Computed values

crystal & system & theory & remark & net Ru atom uptake per ALD cycle at 100 °C [atoms/nm²] \\
\hline
ruthenium thermal ALD on the Ru(10-11) surface by alternating RuO4 and H2 pulses & doses: 10 Pa for 2 s then 100 Pa for 10 s, with 5 s purges & a mean-field microkinetic model on optB88-vdW//rev-vdW-DF2 (worse than guessing on published processes) & this model missed its lab check; no growth of Ru, with solid RuO2 favoured; that may be false, as this functional puts deposition too far uphill & 0.00 \\